Calculated properties

At the r2SCAN level, monoclinic Hf2Nb2C3 (C2/m, monoclinic) shows a net magnetic moment of 0.00 μB/atom.
At the PBEsol level, cubic Ti3MnZn2N (Fd-3m, cubic) shows a formation energy of -0.68 eV/atom.
According to r2SCAN+rVV10, rhombohedral ScNbMn4 (R3m, rhombohedral) has a density of 6.47 g/cm³, an energy above competing phases of 58 meV/atom, a cohesive energy of 4.18 eV/atom and a states at Fermi level of 0.72 per eV per atom.
At the r2SCAN level, triclinic Sr2Bi3RuO12 (P-1, triclinic) shows a bulk modulus of 114 GPa.
According to r2SCAN+DMFT at 600 K with a fixed double counting, Sc3Nb2Fe8Zn2 (I-4) (double counting: fixed, bands: r2scan, kelvin: 600) has a magnetic ions' share of the states at the poorer edge of the gap by DMFT, taken as 0 if there is no gap or a wide band sets it of 0.00 %.
At the r2SCAN+rVV10 level, monoclinic MgGaAt5 (C2/m, monoclinic) shows a volume of 40.8 Å³/atom.
At the r2SCAN+rVV10 level, triclinic NbRuS4 (P-1, triclinic) shows a computed band gap of 0.67 eV.
According to r2SCAN+rVV10, tetragonal CoNi2P (I-4, tetragonal) has a formation energy of -0.38 eV/atom.